First-principles data

compound, symmetry, theory, remark, formation energy per atom [eV/atom]
N₈Sc₅Y₃, R3̄m, BEEF-vdW, doubtful: it includes the strain energy of another functional's geometry, -1.78
CoAu3, P4/mmm, r2SCAN, not the ground state, 0.08
CaGePRu₂, I4mm, HSE06, -, -0.88
ordered SnPbSe₀.₅Te₁.₅, R3m, r2SCAN+rVV10+SOC, doubtful: it includes the strain energy of another functional's geometry, -0.37
O₈P₂SrTi, C2/m, mBEEF, -, -3.06
Al₂CuMo, P4/mmm, LDA, -, -0.24
ordered Ti₂Ge₀.₅Si₀.₅, I422, r2SCAN+rVV10, -, -0.69
AlMnPtRh, F4̄3m, rSCAN, doubtful: it includes the strain energy of another functional's geometry, -0.90